{"compound": "Pd₂CuSn₂", "space_group": "P-3m1", "method": "r2SCAN", "cell volume per atom [Å3/atom]": 18.4}
{"compound": "Ba₅Sb₂OS", "space_group": "P4/mmm", "method": "r2SCAN", "reciprocal of the direction-averaged inverse hole effective mass [m₀]": 0.290}
{"compound": "ZrNi₆Al", "space_group": "P4/mmm", "method": "r2SCAN", "lowest Γ-point phonon frequency excluding acoustic modes (imaginary reported as negative) [cm^-1]": 142.1}
{"compound": "TiAu2In", "space_group": "Fm-3m", "method": "PBEsol", "remark": "doubtful: the average over energy may be far from the value at the Fermi level itself, and can even change the other way", "density of states within about 0.2 eV of the Fermi energy [states/eV per atom]": 0.605}
{"compound": "ordered WS₀.₇₅Se₁.₂₅", "space_group": "P3m1", "system": "+2.4% (0001) biaxial strain, out-of-plane dimension fixed", "method": "rVV10", "remark": "doubtful: the gap is so narrow that the bands may be crossed or inverted", "calculated band-gap energy [eV]": 0.08}
{"compound": "Fr₂MgTe₂", "space_group": "Ibam", "method": "PBEsol", "reciprocal of the direction-averaged inverse hole effective mass [m₀]": 1.094, "Voigt–Reuss–Hill shear modulus [GPa]": 5.35, "polycrystalline Young's modulus (Hill) [GPa]": 14.40, "Hill-averaged Poisson ratio": 0.346, "polycrystalline longitudinal sound velocity [km/s]": 2.064}
{"compound": "Cd2SnO4", "space_group": "Pbam", "method": "LAK", "calculated band-gap energy [eV]": 1.42}
{"compound": "Rb₂CaCd₂Te₄", "space_group": "C2/m", "method": "MACE-MPA-0 (machine-learned potential)", "remark": "without LO-TO splitting", "top zone-centre optical mode [cm^-1]": 164}